Calculated properties

| crystal | symmetry | functional | remark | E$_f$ [eV/atom] |
|---|---|---|---|---|
| CuNiBa$_6$ | P$\bar{3}$1c, #163 | r²SCAN | - | 0.04 |
| Sc4FeAl3 | P4/mmm | OFR2 | - | -0.40 |
| Fe$_2$Te | Cmcm, #63 | HSE | doubtful: it includes the strain energy of another functional's geometry | 0.25 |
| Zn$_2$Ag$_2$Sr$_3$P$_4$ | P$\bar{3}$m1, #164 | PET-OMAD-S (machine-learned potential) | - | -0.73 |
| C$_4$H$_4$AlI$_3$N$_2$ | P$\bar{1}$, #2 | LDA | doubtful: it includes the strain energy of another functional's geometry | -0.41 |
| Sn4GeS4Se6 | P3m1 | r²SCAN | doubtful: it includes the strain energy of another functional's geometry | -0.37 |
| Mg$_6$Si$_2$NF | Fm$\bar{3}$m, #225 | TPSS | - | -0.68 |
| Mn$_2$LuBaO$_6$ | P4/mmm, #123 | HSE | doubtful: it includes the strain energy of another functional's geometry | -2.40 |
| Au4In2Sn | R-3m | GGA-PBEsol | - | -0.10 |
| Ti2ZrMoSe8 | C2/m | r2SCAN+rVV10 | - | -1.14 |
| TlCu$_3$S$_6$ | Cmmm, #65 | LDA | doubtful: it includes the strain energy of another functional's geometry | -0.07 |
| ReW2S2Se4 | P3m1 | optB88-vdW | doubtful: it includes the strain energy of another functional's geometry | -0.53 |
| Ta$_2$BaSb$_2$O$_{11}$ | Cm, #8 | r²SCAN | - | -2.37 |
| beta-PtTi | - | GAM | - | -0.59 |
| MoWTe$_4$ | Cmm2, #35 | rev-vdW-DF2 | - | -0.14 |
| Pd$_3$Cu$_3$V$_2$ | Fmmm, #69 | optB88-vdW | doubtful: it includes the strain energy of another functional's geometry | 0.00 |
| In$_5$CuS$_4$Se$_4$ | P$\bar{4}$2m, #111 | GGA-PBEsol | - | -0.51 |
| In$_2$PdLaSi | I4mm, #107 | BLYP | doubtful: it includes the strain energy of another functional's geometry | -0.47 |
| Cu$_2$MgSiSe$_4$ | I$\bar{4}$2m, #121 | HSE | - | -0.69 |
| Ca$_2$Sr$_2$Sb$_2$Te | I4/mmm, #139 | MS1 | - | -0.97 |
| Li2ThBi2 | P-3m1 | PET-OMat-S (machine-learned potential) | - | -0.54 |
| Ag2Ga2S3Se | R3m | r2SCAN+D3(BJ) | - | -0.18 |
| Y$_3$LaAs$_4$ | Cmmm, #65 | TM | doubtful: it includes the strain energy of another functional's geometry | -1.61 |
| AlIn$_4$P$_4$As | R3m, #160 | PET-OMAD-S+D3(BJ) (machine-learned potential) | - | -0.20 |